Relaxed structures from a DFT study of interstitial O at the prismatic ⟨a⟩ edge dislocation in Zr (P63/mmc)

They can include metastable forms and reference structures, such as a clean host or a free molecule. Learned potentials proposed many of the starting structures, and made any amorphous part.

The defect in the dipole's cell (OZr648), relaxed in PBEsol with the first 422 atoms held:
649
Lattice="42.8226 0 0 1.4974 33.2304 0 0 0 10.2462" pbc="T T T"
Zr 42.098 1.768 0.001
Zr 2.595 1.905 0.001
Zr 5.899 1.98 0.001
Zr 9.207 1.999 0
Zr 12.515 1.992 0
Zr 15.815 1.95 0.001
Zr 37.131 4.336 0.002
Zr 40.414 4.427 0.001
Zr 20.778 4.509 0.001
Zr 0.894 4.551 0.001
Zr 17.471 4.646 0.001
Zr 4.231 4.682 0.001
Zr 7.544 4.727 0
Zr 10.853 4.735 0
Zr 14.162 4.714 0.001
Zr 28.981 7.032 0.002
Zr 32.212 7.011 0.002
Zr 35.45 7.041 0.002
Zr 25.745 7.098 0.002
Zr 38.702 7.116 0.001
Zr 22.488 7.199 0.002
Zr 41.988 7.227 0.001
Zr 19.185 7.325 0.002
Zr 2.51 7.369 0
Zr 5.886 7.537 -0.001
Zr 15.815 7.493 0.002
Zr 9.193 7.571 0
Zr 12.492 7.559 0
Zr 27.467 9.833 0.002
Zr 30.615 9.784 0.002
Zr 33.768 9.786 0.002
Zr 36.917 9.84 0.002
Zr 24.33 9.92 0.002
Zr 40.05 9.937 0.001
Zr 21.213 10.041 0.002
Zr 43.151 10.082 0
Zr 18.153 10.219 0.001
Zr 3.355 10.304 0
Zr 6.324 10.525 0
Zr 15.158 10.459 0
Zr 9.267 10.57 -0.001
Zr 12.204 10.558 0.001
Zr 29.077 12.608 0.002
Zr 32.178 12.577 0.002
Zr 35.278 12.61 0.002
Zr 25.98 12.685 0.002
Zr 38.373 12.695 0.002
Zr 22.896 12.801 0.002
Zr 41.447 12.831 0.001
Zr 1.659 13.036 0
Zr 19.847 12.976 0.001
Zr 4.687 13.236 0
Zr 16.818 13.181 0.001
Zr 7.727 13.33 0
Zr 10.751 13.344 0
Zr 13.777 13.309 0.001
Zr 36.757 15.468 0.002
Zr 24.507 15.57 0.001
Zr 39.818 15.588 0.002
Zr 21.46 15.733 0.001
Zr 42.86 15.772 0.001
Zr 18.414 15.911 0.001
Zr 3.085 15.954 0
Zr 15.351 16.044 0
Zr 6.154 16.076 0
Zr 9.221 16.135 0
Zr 12.281 16.124 0
Zr 41.251 18.511 0.001
Zr 1.485 18.677 0.001
Zr 19.999 18.65 0.001
Zr 4.565 18.797 0
Zr 16.923 18.771 0
Zr 7.654 18.88 0
Zr 10.747 18.906 0
Zr 13.839 18.861 0
Zr 42.685 21.39 0.002
Zr 2.952 21.513 0.001
Zr 18.519 21.497 0
Zr 6.061 21.604 0
Zr 12.302 21.647 0
Zr 15.416 21.59 0
Zr 9.18 21.653 0
Zr 1.312 24.213 0.001
Zr 4.434 24.31 0.001
Zr 17.028 24.303 0
Zr 7.579 24.374 0
Zr 10.735 24.395 0
Zr 13.888 24.37 0
Zr 2.624 26.989 0.001
Zr 5.873 27.066 0.001
Zr 9.109 27.109 0
Zr 12.341 27.111 0
Zr 15.57 27.069 0
Zr 43.692 29.613 0.001
Zr 4.163 29.723 0.001
Zr 17.263 29.738 0
Zr 7.441 29.791 0
Zr 10.717 29.817 0
Zr 13.992 29.8 0
Zr 2.478 32.367 0.001
Zr 5.774 32.464 0.001
Zr 9.064 32.509 0
Zr 12.359 32.514 0
Zr 15.648 32.483 0.001
Zr 40.465 0.885 2.563
Zr 0.959 1.019 2.562
Zr 17.437 1.04 2.562
Zr 4.252 1.104 2.562
Zr 7.548 1.144 2.562
Zr 10.858 1.146 2.562
Zr 14.158 1.115 2.562
Zr 38.778 3.525 2.563
Zr 42.074 3.641 2.563
Zr 19.111 3.702 2.562
Zr 2.565 3.772 2.562
Zr 5.868 3.815 2.562
Zr 9.192 3.811 2.562
Zr 12.52 3.81 2.562
Zr 15.829 3.793 2.562
Zr 33.822 6.127 2.563
Zr 24.126 6.227 2.563
Zr 37.06 6.177 2.563
Zr 20.871 6.325 2.563
Zr 40.314 6.259 2.563
Zr 0.78 6.364 2.562
Zr 4.149 6.444 2.561
Zr 7.514 6.436 2.561
Zr 10.855 6.436 2.562
Zr 14.204 6.439 2.563
Zr 17.565 6.43 2.563
Zr 32.183 8.837 2.564
Zr 25.886 8.916 2.563
Zr 29.029 8.854 2.564
Zr 35.339 8.866 2.564
Zr 38.481 8.937 2.563
Zr 22.765 9.011 2.563
Zr 41.598 9.038 2.562
Zr 19.672 9.122 2.563
Zr 1.852 9.156 2.561
Zr 7.788 9.242 2.561
Zr 10.742 9.245 2.56
Zr 13.693 9.245 2.559
Zr 4.849 9.253 2.56
Zr 16.643 9.253 2.563
Zr 27.494 11.63 2.563
Zr 30.61 11.58 2.564
Zr 33.733 11.583 2.563
Zr 36.851 11.641 2.563
Zr 24.39 11.719 2.563
Zr 39.957 11.738 2.563
Zr 21.299 11.835 2.563
Zr 43.042 11.869 2.562
Zr 3.256 12.031 2.561
Zr 18.245 11.991 2.562
Zr 6.252 12.135 2.561
Zr 9.245 12.12 2.561
Zr 12.247 12.128 2.562
Zr 15.234 12.129 2.562
Zr 32.161 14.324 2.564
Zr 25.983 14.445 2.563
Zr 29.068 14.361 2.563
Zr 35.254 14.362 2.564
Zr 38.341 14.453 2.564
Zr 22.905 14.56 2.562
Zr 41.419 14.58 2.563
Zr 19.847 14.716 2.562
Zr 1.649 14.751 2.562
Zr 4.686 14.91 2.562
Zr 16.806 14.877 2.562
Zr 7.721 14.977 2.562
Zr 10.741 14.984 2.562
Zr 13.764 14.97 2.562
Zr 39.817 17.304 2.563
Zr 21.44 17.472 2.562
Zr 42.862 17.494 2.562
Zr 18.396 17.64 2.562
Zr 3.083 17.668 2.562
Zr 6.146 17.778 2.561
Zr 9.209 17.829 2.561
Zr 12.265 17.821 2.561
Zr 15.333 17.754 2.562
Zr 41.238 20.234 2.563
Zr 1.455 20.429 2.563
Zr 16.929 20.532 2.562
Zr 4.534 20.555 2.562
Zr 7.631 20.631 2.562
Zr 13.832 20.615 2.561
Zr 10.731 20.654 2.562
Zr 42.577 23.181 2.563
Zr 2.863 23.314 2.562
Zr 6 23.404 2.562
Zr 12.303 23.443 2.561
Zr 15.45 23.387 2.561
Zr 9.15 23.45 2.561
Zr 43.78 26.027 2.563
Zr 4.234 26.131 2.562
Zr 17.187 26.119 2.561
Zr 7.483 26.199 2.562
Zr 10.718 26.221 2.562
Zr 13.95 26.192 2.561
Zr 2.528 28.824 2.562
Zr 5.808 28.908 2.562
Zr 15.611 28.906 2.561
Zr 9.079 28.956 2.562
Zr 12.346 28.957 2.561
Zr 43.67 31.486 2.562
Zr 4.143 31.59 2.562
Zr 17.265 31.596 2.562
Zr 7.425 31.656 2.562
Zr 10.708 31.683 2.562
Zr 13.991 31.662 2.562
Zr 42.098 1.768 5.124
Zr 2.595 1.905 5.124
Zr 5.899 1.98 5.124
Zr 9.207 1.999 5.123
Zr 12.515 1.992 5.123
Zr 15.815 1.95 5.124
Zr 37.131 4.336 5.125
Zr 40.414 4.427 5.124
Zr 20.778 4.509 5.124
Zr 0.894 4.551 5.124
Zr 17.471 4.646 5.124
Zr 4.231 4.682 5.124
Zr 7.544 4.728 5.123
Zr 10.853 4.735 5.123
Zr 14.162 4.714 5.124
Zr 28.981 7.032 5.125
Zr 32.212 7.011 5.125
Zr 35.45 7.041 5.125
Zr 25.745 7.098 5.125
Zr 38.702 7.116 5.125
Zr 22.489 7.199 5.125
Zr 41.988 7.227 5.124
Zr 19.185 7.325 5.125
Zr 2.51 7.369 5.123
Zr 5.886 7.537 5.122
Zr 15.815 7.493 5.125
Zr 9.193 7.571 5.123
Zr 12.492 7.559 5.123
Zr 27.467 9.833 5.125
Zr 30.615 9.784 5.125
Zr 33.768 9.786 5.125
Zr 36.917 9.84 5.125
Zr 24.33 9.92 5.125
Zr 40.05 9.937 5.124
Zr 21.213 10.041 5.125
Zr 43.151 10.082 5.123
Zr 18.153 10.219 5.124
Zr 3.355 10.304 5.123
Zr 6.324 10.525 5.123
Zr 15.158 10.459 5.123
Zr 9.267 10.57 5.123
Zr 12.204 10.558 5.124
Zr 29.077 12.608 5.125
Zr 32.178 12.577 5.125
Zr 35.278 12.609 5.125
Zr 25.98 12.685 5.125
Zr 38.373 12.694 5.125
Zr 22.896 12.801 5.125
Zr 41.447 12.831 5.124
Zr 1.659 13.036 5.123
Zr 19.847 12.975 5.125
Zr 4.687 13.236 5.123
Zr 16.818 13.181 5.124
Zr 7.727 13.33 5.123
Zr 10.75 13.344 5.123
Zr 13.776 13.309 5.124
Zr 36.757 15.468 5.125
Zr 24.507 15.57 5.124
Zr 39.818 15.588 5.125
Zr 21.46 15.733 5.124
Zr 42.86 15.772 5.124
Zr 18.414 15.911 5.124
Zr 3.085 15.954 5.123
Zr 15.351 16.044 5.124
Zr 6.154 16.076 5.123
Zr 9.221 16.135 5.123
Zr 12.281 16.124 5.123
Zr 41.251 18.511 5.124
Zr 1.485 18.677 5.124
Zr 19.999 18.65 5.124
Zr 4.565 18.797 5.123
Zr 16.923 18.771 5.124
Zr 7.654 18.88 5.123
Zr 10.747 18.906 5.123
Zr 13.839 18.861 5.123
Zr 42.685 21.39 5.125
Zr 2.952 21.513 5.124
Zr 18.519 21.497 5.123
Zr 6.061 21.604 5.123
Zr 12.302 21.647 5.123
Zr 15.416 21.59 5.123
Zr 9.18 21.653 5.123
Zr 1.312 24.213 5.125
Zr 4.434 24.31 5.124
Zr 17.028 24.303 5.123
Zr 7.579 24.374 5.123
Zr 10.735 24.395 5.123
Zr 13.888 24.37 5.123
Zr 2.624 26.989 5.124
Zr 5.873 27.066 5.124
Zr 9.109 27.109 5.123
Zr 12.341 27.111 5.123
Zr 15.57 27.069 5.123
Zr 43.693 29.613 5.124
Zr 4.163 29.723 5.124
Zr 17.263 29.738 5.123
Zr 7.441 29.791 5.123
Zr 10.717 29.817 5.123
Zr 13.992 29.8 5.123
Zr 2.478 32.367 5.124
Zr 5.774 32.464 5.124
Zr 9.064 32.509 5.124
Zr 12.359 32.514 5.123
Zr 15.648 32.483 5.124
Zr 40.465 0.885 7.686
Zr 0.959 1.019 7.685
Zr 17.437 1.04 7.685
Zr 4.252 1.104 7.685
Zr 7.547 1.144 7.685
Zr 10.857 1.146 7.685
Zr 14.158 1.115 7.685
Zr 38.778 3.526 7.686
Zr 42.074 3.641 7.686
Zr 19.111 3.702 7.685
Zr 2.565 3.772 7.686
Zr 5.868 3.815 7.685
Zr 9.192 3.811 7.685
Zr 12.52 3.81 7.685
Zr 15.829 3.793 7.685
Zr 33.822 6.127 7.686
Zr 24.126 6.227 7.686
Zr 37.06 6.177 7.686
Zr 20.871 6.325 7.686
Zr 40.314 6.259 7.686
Zr 0.78 6.364 7.685
Zr 4.149 6.444 7.684
Zr 7.513 6.436 7.684
Zr 10.855 6.436 7.685
Zr 14.203 6.439 7.686
Zr 17.565 6.43 7.686
Zr 32.183 8.837 7.687
Zr 25.886 8.916 7.686
Zr 29.029 8.854 7.687
Zr 35.339 8.866 7.687
Zr 38.481 8.937 7.686
Zr 22.765 9.011 7.686
Zr 41.598 9.038 7.685
Zr 19.672 9.122 7.686
Zr 1.852 9.156 7.684
Zr 7.788 9.242 7.684
Zr 10.742 9.245 7.683
Zr 13.693 9.245 7.682
Zr 4.849 9.253 7.683
Zr 16.643 9.253 7.686
Zr 27.495 11.63 7.686
Zr 30.61 11.58 7.687
Zr 33.733 11.583 7.687
Zr 36.851 11.641 7.686
Zr 24.39 11.719 7.686
Zr 39.957 11.738 7.686
Zr 21.299 11.835 7.686
Zr 43.042 11.869 7.685
Zr 3.256 12.031 7.684
Zr 18.245 11.991 7.685
Zr 6.252 12.135 7.684
Zr 9.245 12.12 7.684
Zr 12.247 12.129 7.685
Zr 15.234 12.129 7.685
Zr 32.161 14.324 7.687
Zr 25.983 14.445 7.686
Zr 29.068 14.36 7.687
Zr 35.254 14.362 7.687
Zr 38.341 14.453 7.687
Zr 22.905 14.56 7.686
Zr 41.419 14.58 7.686
Zr 19.847 14.716 7.685
Zr 1.649 14.751 7.685
Zr 4.686 14.91 7.685
Zr 16.806 14.877 7.685
Zr 7.721 14.977 7.685
Zr 10.741 14.984 7.685
Zr 13.764 14.969 7.685
Zr 39.817 17.304 7.686
Zr 21.44 17.472 7.685
Zr 42.862 17.494 7.685
Zr 18.396 17.64 7.685
Zr 3.083 17.668 7.685
Zr 6.146 17.778 7.684
Zr 9.209 17.829 7.684
Zr 12.265 17.821 7.684
Zr 15.333 17.754 7.685
Zr 41.238 20.234 7.686
Zr 1.455 20.429 7.686
Zr 16.929 20.532 7.684
Zr 4.534 20.555 7.685
Zr 7.631 20.631 7.685
Zr 13.832 20.615 7.684
Zr 10.731 20.654 7.685
Zr 42.577 23.181 7.686
Zr 2.863 23.314 7.685
Zr 6 23.404 7.685
Zr 12.303 23.443 7.684
Zr 15.45 23.387 7.684
Zr 9.15 23.45 7.684
Zr 43.78 26.027 7.686
Zr 4.234 26.131 7.685
Zr 17.187 26.119 7.684
Zr 7.483 26.199 7.685
Zr 10.719 26.221 7.684
Zr 13.95 26.192 7.684
Zr 2.528 28.824 7.685
Zr 5.808 28.908 7.685
Zr 15.611 28.906 7.684
Zr 9.079 28.956 7.684
Zr 12.346 28.957 7.685
Zr 43.67 31.486 7.686
Zr 4.143 31.59 7.685
Zr 17.265 31.596 7.685
Zr 7.425 31.656 7.685
Zr 10.708 31.683 7.685
Zr 13.991 31.662 7.685
Zr 32.231 1.546 0.003
Zr 25.672 1.621 0.002
Zr 28.947 1.569 0.002
Zr 35.514 1.585 0
Zr 22.396 1.718 -0.001
Zr 38.798 1.659 0.001
Zr 19.104 1.844 0.001
Zr 27.326 4.314 0.001
Zr 30.589 4.271 0.002
Zr 33.858 4.28 0.002
Zr 24.056 4.397 0.001
Zr 30.637 15.404 0.002
Zr 33.694 15.403 0.002
Zr 27.571 15.464 0.002
Zr 32.157 18.242 0
Zr 26.093 18.336 0
Zr 29.134 18.252 0
Zr 35.176 18.256 0.001
Zr 38.214 18.342 0.001
Zr 23.054 18.492 0.001
Zr 30.65 21.094 0.002
Zr 36.638 21.098 0
Zr 24.654 21.22 0.001
Zr 39.64 21.227 0.003
Zr 21.606 21.376 0.001
Zr 26.263 23.971 0.013
Zr 35.087 23.997 0.013
Zr 38.034 23.976 0.003
Zr 23.232 24.094 0
Zr 41.047 24.1 0.003
Zr 20.146 24.204 0.001
Zr 25.361 26.789 0.009
Zr 28.753 26.772 0.004
Zr 32.098 26.781 0.022
Zr 35.46 26.797 0.015
Zr 38.814 26.788 0.005
Zr 22.062 26.893 0.002
Zr 42.166 26.888 0.001
Zr 18.804 26.991 0
Zr 30.429 29.425 0.003
Zr 40.377 29.478 0
Zr 20.536 29.639 -0.001
Zr 28.79 32.111 0.006
Zr 32.078 32.087 0.006
Zr 35.4 32.092 -0.001
Zr 38.692 32.142 0.002
Zr 41.984 32.232 0.001
Zr 22.213 32.29 0.002
Zr 18.928 32.406 0
Zr 28.778 28.519 2.547
Zr 27.289 0.746 2.561
Zr 30.582 0.722 2.562
Zr 33.878 0.729 2.562
Zr 24.008 0.813 2.561
Zr 37.166 0.783 2.562
Zr 20.721 0.93 2.561
Zr 28.944 3.43 2.566
Zr 32.222 3.418 2.562
Zr 25.672 3.484 2.561
Zr 35.497 3.451 2.563
Zr 22.399 3.578 2.562
Zr 30.589 6.119 2.564
Zr 27.359 6.155 2.563
Zr 30.622 17.102 2.561
Zr 33.683 17.099 2.562
Zr 27.553 17.172 2.562
Zr 36.751 17.173 2.563
Zr 24.488 17.297 2.562
Zr 29.122 19.911 2.559
Zr 32.149 19.883 2.56
Zr 35.171 19.909 2.562
Zr 26.082 20.027 2.561
Zr 38.213 20.022 2.563
Zr 23.054 20.227 2.562
Zr 20.009 20.408 2.562
Zr 27.731 22.748 2.56
Zr 30.685 22.662 2.571
Zr 33.618 22.658 2.559
Zr 36.56 22.729 2.563
Zr 24.747 22.986 2.561
Zr 39.537 22.975 2.565
Zr 21.696 23.167 2.562
Zr 18.585 23.295 2.562
Zr 27.113 25.723 2.588
Zr 30.453 25.669 2.577
Zr 33.763 25.662 2.594
Zr 37.068 25.706 2.573
Zr 23.751 25.887 2.567
Zr 40.451 25.894 2.564
Zr 20.446 26.014 2.562
Zr 32.092 28.506 2.554
Zr 35.403 28.509 2.557
Zr 25.464 28.571 2.555
Zr 38.714 28.562 2.562
Zr 22.159 28.706 2.561
Zr 42.052 28.706 2.563
Zr 18.88 28.818 2.561
Zr 33.74 31.239 2.552
Zr 27.123 31.273 2.551
Zr 30.426 31.257 2.574
Zr 37.046 31.26 2.562
Zr 40.349 31.347 2.562
Zr 23.832 31.373 2.56
Zr 20.54 31.497 2.562
Zr 25.667 1.628 5.123
Zr 28.945 1.554 5.125
Zr 32.235 1.552 5.124
Zr 35.517 1.587 5.124
Zr 22.393 1.72 5.123
Zr 38.799 1.659 5.124
Zr 19.103 1.844 5.123
Zr 27.323 4.314 5.125
Zr 30.591 4.27 5.125
Zr 33.858 4.281 5.125
Zr 24.056 4.398 5.124
Zr 30.637 15.404 5.123
Zr 33.694 15.404 5.125
Zr 27.571 15.464 5.124
Zr 32.157 18.243 5.12
Zr 26.093 18.335 5.124
Zr 29.135 18.252 5.12
Zr 35.175 18.257 5.124
Zr 38.214 18.343 5.124
Zr 23.054 18.491 5.124
Zr 27.659 21.088 5.12
Zr 30.647 21.104 5.123
Zr 33.648 21.109 5.12
Zr 36.637 21.099 5.125
Zr 24.654 21.22 5.125
Zr 39.64 21.227 5.125
Zr 21.606 21.375 5.124
Zr 26.251 23.97 5.135
Zr 29.194 23.98 5.097
Zr 32.139 23.991 5.123
Zr 35.095 23.996 5.138
Zr 38.035 23.974 5.129
Zr 23.23 24.089 5.123
Zr 41.046 24.1 5.126
Zr 20.146 24.204 5.125
Zr 25.367 26.796 5.128
Zr 28.746 26.791 5.136
Zr 32.102 26.8 5.146
Zr 35.453 26.799 5.13
Zr 38.816 26.788 5.126
Zr 22.058 26.892 5.123
Zr 42.166 26.887 5.125
Zr 18.804 26.991 5.123
Zr 27.1 29.43 5.11
Zr 30.42 29.425 5.122
Zr 33.765 29.423 5.112
Zr 37.085 29.422 5.123
Zr 23.819 29.517 5.122
Zr 40.378 29.478 5.124
Zr 20.536 29.64 5.123
Zr 28.761 32.112 5.125
Zr 32.103 32.085 5.126
Zr 35.404 32.091 5.121
Zr 38.693 32.144 5.123
Zr 25.492 32.177 5.12
Zr 41.985 32.232 5.124
Zr 22.212 32.29 5.123
Zr 18.927 32.406 5.124
Zr 30.581 0.726 7.684
Zr 33.877 0.728 7.683
Zr 24.008 0.813 7.682
Zr 27.286 0.751 7.684
Zr 37.167 0.782 7.686
Zr 20.719 0.93 7.684
Zr 28.944 3.43 7.683
Zr 32.222 3.418 7.688
Zr 25.671 3.484 7.687
Zr 35.497 3.451 7.686
Zr 22.399 3.578 7.685
Zr 30.589 6.119 7.686
Zr 27.359 6.155 7.686
Zr 30.621 17.098 7.684
Zr 33.683 17.096 7.685
Zr 27.552 17.17 7.685
Zr 36.751 17.172 7.686
Zr 24.487 17.297 7.685
Zr 29.124 19.901 7.68
Zr 32.147 19.873 7.68
Zr 35.173 19.906 7.684
Zr 26.081 20.028 7.684
Zr 38.214 20.022 7.686
Zr 23.054 20.229 7.685
Zr 20.009 20.409 7.685
Zr 30.684 22.628 7.683
Zr 27.737 22.747 7.671
Zr 33.618 22.659 7.676
Zr 36.559 22.729 7.688
Zr 24.75 22.988 7.688
Zr 39.538 22.972 7.689
Zr 21.697 23.166 7.686
Zr 18.585 23.295 7.685
Zr 27.109 25.725 7.701
Zr 30.449 25.688 7.725
Zr 33.756 25.669 7.708
Zr 37.061 25.709 7.692
Zr 23.753 25.889 7.685
Zr 40.447 25.893 7.688
Zr 20.448 26.014 7.686
Zr 28.81 28.519 7.679
Zr 32.048 28.51 7.68
Zr 35.391 28.515 7.676
Zr 25.468 28.578 7.676
Zr 38.712 28.56 7.685
Zr 22.161 28.704 7.683
Zr 42.05 28.706 7.686
Zr 18.88 28.819 7.684
Zr 33.744 31.242 7.677
Zr 27.116 31.278 7.676
Zr 30.421 31.26 7.668
Zr 37.049 31.264 7.686
Zr 40.347 31.346 7.685
Zr 23.827 31.377 7.685
Zr 20.541 31.497 7.685
O 30.425 27.543 8.961
Zr 27.661 21.09 10.238
Zr 33.651 21.105 10.239
Zr 29.202 23.955 10.228
Zr 32.142 23.962 10.234
Zr 27.106 29.416 10.239
Zr 33.761 29.407 10.238
Zr 37.081 29.422 10.245
Zr 23.82 29.517 10.245
Zr 25.497 32.177 10.245
